r²SCAN run on Al on Zr's site in amorphous Ni50Zr50, mean over sites (remark: not checked against measurements; a learned potential made the glass; only 2 sites gave a value; sites were chosen for an easy hop of the host's atom) finished: migration barrier into a neighboring Zr vacancy = 0.31 eV
PBEsol on r2SCAN geometries run on substitutional Al on the Zr site in amorphous Zr₆₁Ni₃₉, avg. over sites (remark: not checked against measurements; a learned potential made the glass; only 2 sites gave a value; sites were chosen for an easy hop of the host's atom) finished: migration barrier into a neighboring Zr vacancy = 1.29 eV